DFT results

Task: estimate the HSE06 result for AlInSb2 [R3m, No. 160].
Answer: theoretical bandgap 1.02 eV

Task: estimate the PBEsol result for MgCuO2 [Cmme] (+1.5% uniaxial strain along [010]) (remark: without LO-TO splitting).
Answer: highest optical phonon frequency at Γ 518 1/cm